Calculated properties

BaMgS₂ [Cmcm, No. 63] by SevenNet-l3i5 (machine-learned potential) → lowest optical-branch frequency at the BZ center (negative for an imaginary mode) -44.95 cm^-1
ordered Sn₀.₁₂₅Ge₀.₁₂₅Si₀.₇₅ [Pmm2, No. 25] by HSE06 → lowest optical-branch frequency at the BZ center (negative for an imaginary mode) 78.09 cm^-1